First-principles data

At the HSE06 level, a (001) thin film of WNiSi (thickness ≈ 10 Å, indices referred to the ordered cell, Mo substituted for the outermost W) shows a work function of 4.4 eV.

According to r²SCAN, Sr5Si4(010) (C2/m, No. 12) (9.6 Å thick) has a work function of 3.1 eV.

According to AM05, the (110) surface of Co3CuAl4 (P2/m) (11.5 Å film) has a work function of 4.4 eV.

According to r2SCAN+SOC, LaRh2P2(100) (I4/mmm, No. 139) (4.1 Å thick) has a work function of 4.0 eV.

At the HSE06 level, Au3Ag4(010) (Immm, No. 71) (8.2 Å thick) shows a work function of 4.3 eV.

At the optB88-vdW level, the (110) surface of Ir2ZnAl (Fm-3m) (12.7 Å film) shows a work function of 5.0 eV.

At the HISS level, a (010) film of AlCu (about 8 Å thick (on the ordered crystal's own axes)) shows a work function of 4.7 eV.

At the r2SCAN+SOC level, HfNb2C3(10-10) (P-3m1, No. 164) (5.5 Å thick) shows a work function of 4.3 eV.

At the r²SCAN level, VNiGe(001) (P2_1/m, No. 11) (6.7 Å thick) shows a work function of 4.6 eV.

At the BEEF-vdW level, a (100) thin film of Mg2Ir3Zn6 (thickness ≈ 9 Å, indices referred to the ordered cell, Cd substituted for the outermost Mg) shows a work function of 4.4 eV.

At the r²SCAN level, the (110) surface of FeZn2 (I4/mmm) (9.1 Å film) shows a work function of 4.4 eV.

At the HSE06 level, the (010) surface of Ni5As2 (Ibam) (11.2 Å film) shows a work function of 4.6 eV.

According to r²SCAN, the F(S) defect in a sheet of In2TeS (sublattice concentration 1/9) (remark: doubtful) has a work function of 4.6 eV.

At the WC level, Zr2Sn(100) (I4/mmm, No. 139) (9.3 Å thick) shows a work function of 3.4 eV.

At the r2SCAN+SOC level, V3Mo(010) (Cmcm, No. 63) (12.6 Å thick) shows a work function of 4.7 eV.

According to HSE06, Nb5V(100) (C2/m, No. 12) (9.7 Å thick) has a work function of 3.7 eV.

According to HSE06, NbAu4(101) (I4/mmm, No. 139) (5.7 Å thick) has a work function of 4.7 eV.

According to GGA-PBEsol, Nb2MoZn(110) (P4/mmm, No. 123) (4.6 Å thick) has a work function of 4.7 eV.

According to HSE06, the (100) surface of RbCuF3 (I4/mcm) (8.8 Å film) has a work function of 6.2 eV.

According to r²SCAN, ZrPd2Al5(100) (I4/mmm, No. 139) (8.2 Å thick) has a work function of 4.5 eV.

At the r²SCAN level, Sc4HfAl2(0001) (R-3m, No. 166) (14.5 Å thick) shows a work function of 2.9 eV.

At the BEEF-vdW level, MgSn5(10-10) (P-62m, No. 189) (9.8 Å thick) shows a work function of 4.1 eV.

At the HSEsol level, Zr2Pt2Ga(100) (C2/c, No. 15) (17.7 Å thick) shows a work function of 3.9 eV.

According to HISS, Co2Al3(001) (I4/mmm, No. 139) (14.1 Å thick) has a work function of 3.9 eV.